DFT results

We ran r²SCAN on Si3O4 (C2) and found that its net magnetization is 0.00 μB per atom.
We ran r2SCAN+rVV10 on O₇Sn₂W (No. 2) and found that its net magnetization is 0.00 μB per atom.
When CNiSr (No. 12) is calculated with r²SCAN (remark: the magnetic order is undecided), the net magnetization is 0.04 μB per atom.
When Nb₃S₆Sb (No. 8) is calculated with r2SCAN+rVV10, the net magnetization is 0.00 μB per atom.
We ran r²SCAN on GeO₃Pt (No. 14) and found that its net magnetization is 0.00 μB per atom.
We ran r²SCAN on Fe₄Sb₄Ti₃V (No. 121) and found that its net magnetization is 0.25 μB per atom.
We ran r²SCAN on O₅Sc₂W (No. 12) and found that its net magnetization is 0.00 μB per atom.
When CaAg4MgO4 (P-3m1) is calculated with r²SCAN (remark: the magnetic order is undecided), the net magnetization is 0.06 μB per atom.
We ran r2SCAN+rVV10 on Ag₅AlS₄ (No. 7) and found that its net magnetization is 0.00 μB per atom.
We ran r2SCAN+U on CuO₈Ru₃ (No. 65) and found that its net magnetization is 0.10 μB per atom.
We ran r²SCAN on AuMn₃ (No. 225) and found that its net magnetization is 1.07 μB per atom.
We ran r²SCAN on BiRh₂Si₃ (No. 164) and found that its net magnetization is 0.00 μB per atom.
We ran r²SCAN on AuMoN (No. 12) and found that its net magnetization is 0.00 μB per atom.
We ran r²SCAN on barium monoxide (BaO) (No. 136) and found that its net magnetization is 0.00 μB per atom.
We ran r²SCAN on La6VN (I4mm) and found that its net magnetization is 0.00 μB per atom.
We ran r²SCAN on BaCu₂W (No. 51) and found that its net magnetization is 0.00 μB per atom.
We ran r2SCAN+rVV10 on CaIn₄S₅ (No. 44) and found that its net magnetization is 0.00 μB per atom.
When Cl₆Rb₂Sb (No. 123) is calculated with HSEsol, the net magnetization is 0.00 μB per atom.
We ran r²SCAN on Cu₃Li₇Na₄SnTe₉ (No. 20) and found that its net magnetization is 0.00 μB per atom.
We ran r2SCAN+rVV10 on AgBaTe₃Y (No. 63) and found that its net magnetization is 0.00 μB per atom.
When Fe₄GeTi₃ (No. 123) is calculated with r²SCAN, the net magnetization is 0.00 μB per atom.
We ran r2SCAN+rVV10 on ordered Hg₀.₂₅Cd₀.₇₅Te (No. 31) and found that its net magnetization is 0.00 μB per atom.
When Cr₃LaSn (No. 11) is calculated with r²SCAN, the net magnetization is 0.00 μB per atom.
When As₂CoPd₉Tl₂ (No. 35) is calculated with r²SCAN, the net magnetization is 0.00 μB per atom.
We ran r2SCAN+rVV10 on In₂Se₄Te (No. 87) and found that its net magnetization is 0.00 μB per atom.
We ran r²SCAN on Mn2PtAl (Pm) and found that its net magnetization is 0.00 μB per atom.
When BeCd₆CoCr₁₆S₃₂ (No. 156) is calculated with HSE06 (remark: the magnetic order is undecided), the net magnetization is 0.80 μB per atom.
We ran optB86b-vdW on SbICl6 (C2/m) and found that its net magnetization is 0.00 μB per atom.
When Cu2AgIn3 (P-4m2) is calculated with r²SCAN, the net magnetization is 0.00 μB per atom.
When NTa₂Zn₄ (No. 174) is calculated with PBEsol, the net magnetization is 0.00 μB per atom.
When Th5Be3Si3 (Amm2) is calculated with r²SCAN, the net magnetization is 0.00 μB per atom.
When Zn2Ru2O5 (P-1) is calculated with r²SCAN, the net magnetization is 0.00 μB per atom.